Calculated properties

compound, system, method, remark, result
gas-phase reaction BFCl2 → BFCl + Cl, -, a collision-limit estimate on CCSD(T)//PBE0-D3(BJ), not checked against measurements, "upper-bound log10 k(p→∞) at 200 °C, with k in s⁻¹ -37.6; upper-bound log10 k(p→∞) at 300 °C, with k in s⁻¹ -28.0; upper-bound log10 k(p→∞) at 400 °C, with k in s⁻¹ -21.3"
alpha-Al2O3, "O-site Br, total magnetic moment 1 μB for q = +4 and 2 μB for q = +3, metastable configuration at q = +3", HISS, it has rearranged away from the named sites; one charge is never the lowest (negative U); the spin is unsure; an unsure charge correction; such values missed their lab check, "Franck–Condon relaxation energy in charge state +4 after a vertical transition from charge state +3 2.48 eV; SHR in charge state +4, from the geometry of charge state +3 45; effective phonon energy ħΩ in charge state +4, along the +4/+3 configuration coordinate 50 meV; Franck–Condon relaxation energy in charge state +3 after a vertical transition from charge state +4 2.47 eV; SHR in charge state +3, from the geometry of charge state +4 75; effective phonon energy ħΩ in charge state +3, along the +4/+3 configuration coordinate 29 meV"